According to hybrid DFT (HSE06), the (Ta_Hf–V_Zr) defect complex in HfZrO4 (HZO) in Pc (an ordered alloy, in its lowest form at each charge) (remark: an unsure charge correction; its two charges lie on unlike sites or axes; not checked against measurements) has a d(ET − EV)/dp, -3/-4 level of 17 meV/GPa and a pressure coefficient of the depth of the (-3/-4) charge transition level below the conduction band edge of -6 meV/GPa.